Simulation summary

With r2SCAN + spin-orbit coupling, we obtain for LiYOSe (space group P4/nmm) a valence spin splitting of 0.00 meV, a valence spin splitting coefficient α of 0.00 eV Å, a conduction spin splitting of 0.00 meV and a conduction spin splitting coefficient α of 0.00 eV Å.

Calculations on Pb₂LiKBr₆ (space group R3) with r2SCAN + spin-orbit coupling yield a valence spin splitting of 20 meV, a valence spin splitting coefficient α of 0.30 eV Å, a conduction spin splitting of 240 meV and a conduction spin splitting coefficient α of 1.1 eV Å.

Calculations on As₂Se₃ (arsenic triselenide) (space group C2/m) with r2SCAN + spin-orbit coupling yield a valence spin splitting of 0.00 meV, a valence spin splitting coefficient α of 0.00 eV Å, a conduction spin splitting of 0.00 meV and a conduction spin splitting coefficient α of 0.00 eV Å.

With r2SCAN + spin-orbit coupling, we obtain for Tl3Ga9O2S13 (space group P-6) a valence spin splitting of 0.00 meV and a conduction spin splitting of 6 meV.

Calculations on elpasolite cesium sodium lanthanum chloride with r2SCAN + spin-orbit coupling yield a valence spin splitting of 0.00 meV, a valence spin splitting coefficient α of 0.00 eV Å, a conduction spin splitting of 0.00 meV and a conduction spin splitting coefficient α of 0.00 eV Å.

With r2SCAN + spin-orbit coupling, we obtain for C₁₁H₂₀AuClN₄O (space group P1̄) a valence spin splitting of 0.00 meV, a valence spin splitting coefficient α of 0.00 eV Å, a conduction spin splitting of 0.00 meV and a conduction spin splitting coefficient α of 0.00 eV Å.

Calculations on Zn₂CsBr₅ (space group P2₁/m) with r2SCAN + spin-orbit coupling yield a valence spin splitting of 0.00 meV, a valence spin splitting coefficient α of 0.00 eV Å, a conduction spin splitting of 0.00 meV and a conduction spin splitting coefficient α of 0.00 eV Å.

Calculations on C₈H₁₀BrN₃O₂ (space group Cc) with r2SCAN + spin-orbit coupling yield a valence spin splitting of 0.00 meV and a conduction spin splitting of 1 meV.